## monoclinic Sc2FeSiGe in C2/m
LDA results
DOS within ~0.4 eV of E_F: 0.689 states/eV per atom

## tetragonal strontium molybdenum nickel phosphide (SrMoNiP2) in I-4m2, (100) slab, slab thickness = 3.9 Å
PBEsol results
mean nearest-neighbour distance: 2.384 Å
film thickness t from the outermost nuclear positions: 4.105 Å
min. internuclear distance: 2.183 Å

## triclinic barium gallium tin arsenide (Ba2GaSnAs) in P-1, neutral Sn antisite on the As site, supercell of 30 atoms
LC-ωPBE results
net μ_spin per cell: 1 μ_B
largest local magnetic moment (spin contribution): 0.313 μ_B

## orthorhombic Hf5ZrRu6 intermetallic in Cmmm, neutral Ru antisite on the Hf site (site 2 of 3), 36-atom supercell, referenced to the pure elements
PBEsol results
formation enthalpy: 3.13 eV

## tetragonal TaNb7 intermetallic in I4/mmm, neutral Ta vacancy, supercell of 32 atoms
HSE06 results
DOS within ~0.4 eV of E_F: 1.150 states/eV per atom

## tetragonal calcium palladium fluoride (CaPdF4) in I4/mcm, Sr on the Ca site, substituted fraction x = 1/4
HSE06 results
remark: doubtful: it includes the strain energy of another functional's geometry
energy of substitution: -0.10 eV

## Ba4AsP in P4/mmm, (101) surface, 8.8 Å film
PBEsol results
electron affinity: 1.79 eV

## monoclinic Cu3AgCd2Si2S4Te4 in C2
PBEsol results
calculated energy gap: 0.27 eV

## FrTlCl3 in Fm-3m
HSE06 results
calculated direct band gap: 2.680 eV
hole conductivity effective mass (directional harmonic mean): 0.578 m_e

## cubic magnesium rhodium arsenide (Mg4Rh7As6) in Im-3m, neutral Rh vacancy (4-fold site), supercell of 34 atoms
r2SCAN results
average outward displacement of the defect's nearest neighbors: -0.040 Å
maximum host-atom displacement: 0.052 Å

## rhombohedral NiCu3Al intermetallic in R3m
EAM (force field) results
C44: 21.38 GPa
ν (Hill average): 0.347
v_L (polycrystal): 4.124 km/s
transverse sound velocity v_t of the polycrystalline aggregate: 1.996 km/s
Debye temperature (elastic): 287.2 K

## monoclinic tantalum vanadium carbide (TaV5C6) in C2/m, neutral vanadium vacancy (site 3 of 3), supercell of 36 atoms
PBEsol results
DOS within ~0.4 eV of E_F: 0.468 states/eV per atom

## monoclinic USeO5 in P2_1/m, sheet, 1L
rVV10 results
cleaving energy: 0.51 J/m2

## monoclinic BaIn3Bi2 intermetallic in C2/m
PBEsol results
min. internuclear distance: 2.950 Å

## TiRuRhZn in P4mm, (110) surface, 6.5 Å film
r2SCAN results
surface energy per unit area: 2.26 J/m2

## monoclinic potassium lanthanum fluoride (K3LaF6) in C2/m, (010) slab, slab thickness = 10.0 Å
HISS+SOC results
calculated direct band gap: 7.997 eV

## ilmenite-type magnesium metagermanate, Co on the Mg site, substituted fraction x = 1/8
r2SCAN results
energy of substitution: 3.93 eV

## tetragonal W2IrPt intermetallic in P4/mmm, (110) slab, slab thickness = 9.6 Å
HSE06 results
remark: doubtful
DOS within ~0.2 eV of E_F: 0.572 states/eV per atom

## trigonal NbMo2 intermetallic in P-3m1, (10-10) slab, slab thickness = 15.5 Å
PBEsol results
surface energy per unit area: 3.14 J/m2

## tetragonal SrNbIr2Al intermetallic in I-4m2, neutral Al antisite on the Nb site, supercell of 25 atoms
r2SCAN results
average outward displacement of the defect's nearest neighbors: 0.012 Å
maximum host-atom displacement: 0.041 Å

## monoclinic RbTlIn2I2Cl2 in P2/m
PBEsol0+SOC results
calculated energy gap: 2.89 eV

## orthorhombic cobalt nickel silicide (CoNiSi) in Pnma, Mo on the Co site, substituted fraction x = 1/8
PET-OMat-S (machine-learned potential) results
energy of substitution: 0.99 eV

## Au2AgSn4 in R-3m, (10-11) surface, 11.6 Å film
PBEsol results
WF: 4.21 eV

## hexagonal CaMg3 intermetallic in P6_3/mmc, (10-11) slab, slab thickness = 11.8 Å
LDA results
DOS within ~0.2 eV of E_F: 0.681 states/eV per atom

## tetragonal Hf2FeIr2CoGa2 in P-4m2, neutral Fe antisite on the Co site, supercell of 32 atoms
PBEsol results
remark: doubtful
DOS within ~0.4 eV of E_F: 0.390 states/eV per atom
spin polarization ratio near the Fermi energy: 12.08 %
net μ_spin per cell: 2.725 μ_B
largest local magnetic moment (spin contribution): 0.885 μ_B

## La2Ni4GeSi3 in P-4m2, neutral Si vacancy (5-fold site), 30-atom cell, from the pure elements
r2SCAN results
formation enthalpy: 2.77 eV

## tetragonal Mg3TaIr4 intermetallic in P4/mmm, Pt on the Ir site, substituted fraction x = 1/16
PET-OMat-S (machine-learned potential) results
energy of substitution: -0.52 eV

## rhombohedral lithium tantalum oxide (Li7TaO6) in R3, Na on the Li site (site 2 of 3), substituted fraction x = 1/14
PET-OMat-S+D3(BJ) (machine-learned potential) results
energy of substitution: 1.47 eV

## cubic Laves phase TiCo2, Hf on the Ti site, substituted fraction x = 1/8
r²SCAN+rVV10 results
energy of substitution: -0.17 eV

## tetragonal protactinium diphosphide (PaP2) in P4/nmm, neutral P vacancy (8-fold site), supercell of 24 atoms
PBEsol results
DOS within ~0.4 eV of E_F: 0.795 states/eV per atom

## triclinic Cd8O2Se5S in P1
SevenNet-l3i5+D3(BJ) (machine-learned potential) results
transverse sound velocity v_t of the polycrystalline aggregate: 1.442 km/s
Debye temperature (elastic): 167.1 K

## rhombohedral La8As5S3 in R-3m
LDA results
V/N: 26.5 Å³/atom